DFT results

tetragonal HfSc2Ge2 in P4/mbm, (100) face, 10.7 Å thick film / AM05 / theoretical band gap 0.0 eV
tetragonal W4VTa in P4/mmm / HSE / density of states within about 0.2 eV of the Fermi level 0.389 states/eV per atom
monoclinic Zn2Mg2Se3Te in Cm, (010) face, 8.3 Å thick film / r²SCAN / electron affinity 3.3 eV
orthorhombic RhAsS in Pca21, (010) face, 17.3 Å thick film / HSE / theoretical band gap 0.8 eV [lab value: bulk RhAsS (phase not stated): band gap = 1.2 eV]
RhNi3Si2 in Pmc21 / r2SCAN+rVV10 / density of states within about 0.4 eV of the Fermi level 0.298 states/eV per atom
monoclinic CrMgP2O7 in C2 / GAM / theoretical gap between filled and empty levels 0.775 eV
2H-MoTe2 in P63/mmc / BEEF-vdW / theoretical widest gap near the Fermi level 0.779 eV / theoretical gap between filled and empty levels 0.779 eV [lab value: band gap = 1.0 eV (single crystal, resistivity versus temperature)]
orthorhombic W9VNb2 in Immm / r2SCAN+SOC / energy of mixing from VW3 and NbW3 in the Fm-3m structure 9.024 meV/atom